DFT results

1. benzene adsorbed on β-Si3N4(0001) with 6.0 NH2 and 6.0 NH per nm², coverage 0.67 per nm², intact: r2SCAN+rVV10 shortest adsorbate-surface H(ads)···N(surf) contact (non-bonded) 2.75 angstrom